Simulation summary

VCs3O2S2 (Imm2) by PBEsol+U (remark: doubtful) => CBM effective mass 1.79 mₑ